Within DLPNO-CCSD(T)/CBS//B3LYP-D4 plus ωB97M-V/SMD solvation, the aqueous cleavage of the Si-Si bond of SiF3-SiH2BH3⁻ (a cluster model of boron-doped silicon) by F⁻ (1 M etchant, 3 more waters treated explicitly, associative channel) (remark: this method missed its lab check; continuum solvation is poor at so high a charge) is found to have a G_rel of the reactant complex (RC) at 25 °C, with the infinitely separated reactants set to zero of 42.0 kJ/mol, a G(adduct intermediate) − G(separated reactants) at 25 °C of 18.6 kJ/mol, a Gibbs energy of the second transition state relative to the separated reactants (Si-O forms, Si-Si breaks and H transfer, 25 °C) of 140.1 kJ/mol and a Gibbs energy ΔG of the post-reactive complex relative to the reactants at infinite separation (25 °C) of -106.7 kJ/mol.